* Sn5Te6 (#166): r2SCAN+rVV10 shear modulus 12 GPa, Young's modulus 34 GPa
* S2Sc3Se (#71): r2SCAN+rVV10 shear modulus 56 GPa, Young's modulus 143 GPa
* sodium chromate(VI) (#63): r2SCAN shear modulus 22 GPa, Young's modulus 57 GPa
* GeOs (#198): r2SCAN shear modulus 72 GPa, Young's modulus 193 GPa